DFT results

- SrNi2Ga5 (space group Immm): r2SCAN meta-GGA rigidity modulus 52 GPa, Young's modulus 127 GPa
- MgMn6Sn6 (space group P6/mmm): r2SCAN meta-GGA rigidity modulus 43 GPa, Young's modulus 105 GPa
- Sc6In2O (space group Fm-3m): r2SCAN meta-GGA rigidity modulus 43 GPa, Young's modulus 110 GPa
- Fe2GeO4 (space group Fd-3m): r2SCAN+U rigidity modulus 65 GPa, Young's modulus 174 GPa
- Ba2LaInSe5 (space group Cmc21): r2SCAN+rVV10 rigidity modulus 21 GPa, Young's modulus 52 GPa
- ZrWAl6 (space group P4/mmm): r2SCAN meta-GGA rigidity modulus 99 GPa, Young's modulus 239 GPa
- WCrB (space group Pnma): r2SCAN meta-GGA rigidity modulus 194 GPa, Young's modulus 488 GPa
- Pb5Zr4TiO15 (space group Cm): r2SCAN+rVV10 rigidity modulus 55 GPa, Young's modulus 146 GPa